Calculated properties

Within r²SCAN, the (010) surface of Ta2O5 (space group Cmmm) (13.1 Å film) is found to have an E_vac − E_VBM of 5.87 eV.

The (110) surface of CrFeCoSi (space group F-43m) (8.0 Å film) was studied in GGA-PBE (remark: doubtful), where its magnetic moment equals 1.03 Bohr magnetons per atom.

Within DFT-LDA, the (010) face of CoNiGe2 (space group Pmc2_1) (11.9 Å thick layer) is found to have an electronic density of states near the Fermi level (within about 0.2 eV) of 0.413 states/eV per atom.

Within r²SCAN, Ga4AlAs2PSb2 (space group Cm) (remark: doubtful: it includes the strain energy of another functional's geometry) is found to have an enthalpy of formation of -0.37 eV/atom.